DFT results

crystal & symmetry & case & theory & theoretical minimum direct band gap [eV] \\
\hline
C$_{6}$H$_{7}$N$_{3}$OS & P2$_{1}$/c, monoclinic & at 3 GPa & HSE06+D3 & 3.189 \\